Calculated properties

When the Fe-Ni-Cu compound FeNiCu$_2$ (space group P4mm, tetragonal) is calculated with PET-OMat-S (machine-learned potential), the bulk modulus K is 151 GPa.